Q: What does DD-PBE0 give for an interstitial N2 molecule in amorphous In-Ga-Zn oxide (In:Ga:Zn = 1:1:2) (mean over sites beside voids) (remark: a learned potential made the glass; not checked against measurements; a lower hop is often missed; one hop doesn't show how mobile it is)?
A: The lowest single-jump migration energy E_m of N2 (charge 0) is 1.97 eV.

Q: What does HSE06 hybrid DFT give for fluorine interstitial defect in a-In-Zn-O, In/Zn = 1/3 (averaged over sites) (remark: a learned potential made the glass; not checked against measurements; a lower hop is often missed; one hop doesn't show how mobile it is)?
A: The lowest single-hop migration barrier of F, charge -1 is 0.80 eV.